With PBE, we obtain for Nb2SnSb3 (space group Fmm2) a magnetization M of 0.00 μB/atom. With PBEsol, we obtain for AcTaO₄ (space group Cmc2₁) (temperature: 300) a τ_4ph⁻¹/τ_tot⁻¹ of heat-carrying modes (300 K, BTE, PBEsol) of 10 % and a phonon mean free path at 50% cumulative lattice thermal conductivity at 300 K (BTE, PBEsol) of 6.1 nm. Calculations on ZrTiN (space group Pmn2₁) with r²SCAN yield a magnetization M of 0.00 μB/atom. Calculations on Sc2TaWC4 (space group R-3m) with r²SCAN yield a formation enthalpy of -0.65 eV/atom.